Task: estimate the r²SCAN ΔSCF on r²SCAN+rVV10 geometries result for a V atom (in C6H14O3V; bonded to 3 O, and to N of the surface) of the adsorbed product of the step N-H* + VO(OiPr)3 → N-VO(OiPr)2* + iPrOH on β-Si3N4(0001) surface with 6.0 NH2 and 6.0 NH groups per nm² (surface concentration Γ = 0.67 nm⁻²) (remark: not checked against measurements; the product may have lower forms; less sure, as electrons probably drifted into a level that the hole pulls down; less sure for a transition metal in a compound).
Answer: core-level V 2p3/2 binding-energy shift (relative to V bonded to 4 O in gaseous VO(OiPr)3) -1.91 eV and final-state (screening) part of the V 2p3/2 shift (relative to V bonded to 4 O in gaseous VO(OiPr)3) -1.28 eV